Simulation summary

Task: estimate the PBEsol on rescaled r2SCAN geometries result for a pair of substitutional chlorine (replacing copper) and interstitial nitrogen atoms in Cu (copper) (space group Fm-3m, #225) (108-site supercell) (remark: not checked against measurements; only an order of magnitude, with no vibrational entropy).
Answer: base-10 logarithm of the mass-action constant for pair formation at 100 °C (dilute solution, concentrations per host atom) 4.6 and base-10 logarithm of the mass-action constant for pair formation at 400 °C (dilute solution, concentrations per host atom) 3.0